Simulation summary

V_O filled by one H in amorphous In-Sc-O, In:Sc = 5:1, site-averaged by HSE06 (relaxed in HSE06) (remark: a learned potential made the glass; not checked against measurements; leaves out levels buried in the valence band, so may be too shallow; some of its traps are shallow in r2SCAN, and may ionise in a larger cell) => occupied KS defect level relative to the CBM, charge state -1 -1.01 eV